Computed values

Within r2SCAN, Sr2W3O8 (space group C2/m) (on the lattice of Sr2V3O8) (remark: doubtful: a missing or small moment may come from starting with too little spin, or none) is found to have a calculated bandgap energy of 0.00 eV.
C13H16Ru (space group P-1) was studied in vdW-DF-cx, where its calculated bandgap energy equals 3.19 eV.
Within PBEsol, TaCrGe (tantalum chromium germanide) (space group P-62m) is found to have a ΔHf of -0.28 eV atom⁻¹.
Within PBEsol, Cd3S2Te (space group Cc) (remark: doubtful: it relaxed to a cell whose proportions differ from the given one's by over 8%) is found to have a relative energy vs. Imm2 ordering of -1.874 meV/atom.
Within HSE06, CdHgZn2S4 (cadmium mercury zinc sulfide) (space group I-42m) (+2% uniaxial strain along [001], other dimensions held) is found to have a calculated bandgap energy of 1.95 eV.
Within GFN1-xTB (tight binding), Mo2S3 (molybdenum sulfide) (space group P21/m) (+1.5% uniaxial strain along [010]) (remark: doubtful: it relaxed to a cell whose proportions differ from the given one's by over 8%) is found to have a calculated bandgap energy of 0.00 eV.
Ba3ZnS4 (barium zinc sulfide) (space group R-3c) was studied in HSE06, where its calculated direct band gap equals 3.040 eV and its harmonic mean of the directional hole effective masses equals 0.667 mₑ.
Hf3TiO8 (hafnium titanium oxide) (space group I-42m) was studied in MS-PBEl, where its ΔHf equals -3.34 eV atom⁻¹.